the study of a defect (r²SCAN, against HSE06's band edges) predicts that beryllium-site thallium in zinc-blende BeS [F-43m] has a ΔHf of the defect at EF = E_VBM + Eg/2 in its most favorable growth limit of 2.06 eV.
r²SCAN+rVV10 gives Rh2SrSb2 [P4/nmm] an E_form of -0.78 eV/atom.
r²SCANh predicts that Zn16Ti7GeO32 [C2] has a cell volume per atom of 10.7 Å³ per atom.
r²SCAN+rVV10 gives a neutral missing tellurium atom in InHg2AgTe4 [I-42m] a vacancy-induced Δμ_tot of 0.00 μB.
r2SCAN predicts that SnHgCu2Te2Se2 [Fmm2] has a ρ of 6.51 g/cm3, an energy relative to competing phases of 32 meV per atom and an E_coh per atom of 2.88 eV/atom.
r2SCAN gives the NiMgTb(101) surface [Cmcm] (NM calculation) an E_vac − EF of 3.56 eV.
derived from HSE06, and from a hydrogen-like model (on r²SCAN's band mass), and from the study of a defect (r²SCAN, against HSE06's band edges) gives iron-site cobalt in half-Heusler TiFeTe a formation energy of the ionized donor at the CBM of 1.06 eV.
r²SCAN+rVV10 gives the InHg2CuSe4(101) surface [I-42m] a surface energy γ of 0.41 J m-2.
a search for surface states (r²SCAN+rVV10) gives AlIn2Sb3 [I-4m2] (remark: may differ on a face or cut of like energy) a theoretical extent of unoccupied surface states into the band gap of 0.00 eV, a theoretical in-gap extent of occupied surface states above the bulk VBM of 0.00 eV and a theoretical energy range of the band gap covered by surface states of 0.00 eV.
r2SCAN predicts that orthorhombic Cu3Ge has a B0 of 144 GPa.
r²SCAN+rVV10 predicts that BaCa2Ga2Al3 [P63/mmc] has a modulus of rigidity (G) of 37 GPa and a Young's modulus of elasticity of 89 GPa.
r²SCAN+rVV10 predicts that Ti4K2O9 [C2/m] has a ρ of 3.50 g/cm3, an energy relative to competing phases of 1 meV per atom and an E_coh per atom of 6.31 eV/atom.
r2SCAN gives AgZr3N [Pm-3m] a modulus of rigidity (G) of 84 GPa and a Young's modulus of elasticity of 214 GPa.
PBE0 predicts that Al31FeO48 [R3] has a ρ of 4.05 g/cm3 and an energy relative to competing phases of 6 meV per atom.
r2SCAN predicts that the (0001) surface of Ta2Nb3Mo2 [R-3m] has a surface energy γ of 2.80 J m-2.
G0W0@r²SCAN predicts that monoclinic NbAlO4 has an offset of the lowest direct bandgap above the fundamental bandgap in one-shot GW before excitonic corrections of 0.22 eV.
r2SCAN predicts that alpha-CoSO4 has a net spin moment of 0.00 μB/atom.
HSE06+D3 predicts that chalcopyrite SnZnAs2 [I-42d] has a theoretical smallest direct band-gap energy Eg,dir of 0.91 eV, a ρ of 5.68 g/cm3 and an energy relative to competing phases of -68 meV per atom. As measured, SnZnAs2 (I-42d) has a band gap of 0.73 eV (chalcopyrite, 300 K) and a density of 5.53 g/cm³ (298 K, pycnometry).
r²SCAN+rVV10 gives Cu2CrS4 [P-42m] a ρ of 3.67 g/cm3, an energy relative to competing phases of 153 meV per atom and an E_coh per atom of 3.90 eV/atom.
r²SCANh predicts that Zn23Mg12CaO36 [Cm] has a ρ of 4.69 g/cm3 and an energy relative to competing phases of 62 meV per atom.
an optimally tuned hybrid (PBE-based) gives MgCu2GeSe4 [I-42m] a short-range HFX fraction αSR (tuned) of 26.8 % and a Wannier spread Ω of the orbital used for tuning of 0.74 Å².
PBEsol gives YZr2Sn [Cmcm] a theoretical Eg of 0.00 eV.
r2SCAN gives NbHfB3 [Cmcm] a B0 of 265 GPa.
HSE06 predicts that Bi3SbSe3 [P21/m] has a theoretical smallest direct band-gap energy Eg,dir of 0.76 eV.
HSE06 predicts that ZnSrOSe [P63mc] has a theoretical smallest direct band-gap energy Eg,dir of 3.26 eV and a theoretical band gap with SOC of 3.13 eV.
r2SCAN gives ZnMg2 [Fm-3m] a net spin moment of 0.00 μB/atom.
r2SCAN predicts that ZrSrN2 [R-3m] has an E_form of -1.56 eV/atom.
r2SCAN predicts that Al8Fe3 [C2/c] has a Fermi velocity (RMS average) of 2.15 10⁵ m/s, a plasma frequency along the a axis of 1.22 eV, a plasma frequency along the b axis of 1.47 eV and a ħω_p,c of 1.66 eV.
r²SCAN+rVV10 gives the FeCaC(001) surface [P4/nmm] a surface energy γ of 0.76 J m-2.
r2SCAN predicts that YRu2B2 [Fddd] has a net spin moment of 0.00 μB/atom.
an optimally tuned hybrid (PBE-based) predicts that ordered AgIn0.5Ga0.5S2 [I-4] has a short-range HFX fraction αSR (tuned) of 27.1 % and a Wannier spread Ω of the orbital used for tuning of 2.12 Å².
r²SCAN+rVV10 gives the CaGeN2(102) surface [I-42d] a surface energy γ of 1.80 J m-2.